{"formula": "La2Pd3AlSi4", "sg": "P-4m2", "xc": "r2SCAN", "D(E) averaged from about 0.4 eV below to about 0.4 eV above E_F [states/eV per atom]": 0.316}
{"formula": "monoclinic FeCoNiB3", "sg": "Cm, #8", "case": "copper at the nickel position (Cu_Ni) (site 2 of 2), 1 of 6 replaced", "xc": "r2SCAN", "remark": "doubtful", "D(E) averaged from about 0.4 eV below to about 0.4 eV above E_F [states/eV per atom]": 0.365}
{"formula": "tetragonal ZrPd6Bi", "sg": "P4/mmm, #123", "case": "antimony at the bismuth position (Sb_Bi), 1 of 4 replaced", "xc": "HSE06", "D(E) averaged from about 0.4 eV below to about 0.4 eV above E_F [states/eV per atom]": 0.320}
{"formula": "tetragonal TiNbMoGa", "sg": "P4mm, #99", "case": "germanium at the gallium position (Ge_Ga), 1 of 8 replaced", "xc": "r²SCAN+SOC", "D(E) averaged from about 0.4 eV below to about 0.4 eV above E_F [states/eV per atom]": 0.487}
{"formula": "rhombohedral Ag2NiO2", "sg": "R-3m, #166", "case": "nitrogen at the oxygen position (N_O), 7.14% N-doped", "xc": "PBEsol", "D(E) averaged from about 0.4 eV below to about 0.4 eV above E_F [states/eV per atom]": 0.474, "largest single-site spin moment (m_max) [μ_B]": 0.344}
{"formula": "cubic ZrIn6", "sg": "Fm-3m, #225", "case": "neutral hydrogen interstitial (H_i), periodic cell with 28 atoms", "xc": "HSE06", "D(E) averaged from about 0.4 eV below to about 0.4 eV above E_F [states/eV per atom]": 0.458}
{"formula": "trigonal Ca2Pd6Sb3", "sg": "P31m, #157", "case": "indium at the antimony position (In_Sb), 1 of 9 replaced", "xc": "r2SCAN", "D(E) averaged from about 0.4 eV below to about 0.4 eV above E_F [states/eV per atom]": 0.391}
{"formula": "rhombohedral RhCo2Al4", "sg": "R-3m, #166", "case": "neutral cobalt vacancy (V_Co), periodic cell with 28 atoms", "xc": "HISS", "D(E) averaged from about 0.4 eV below to about 0.4 eV above E_F [states/eV per atom]": 0.324}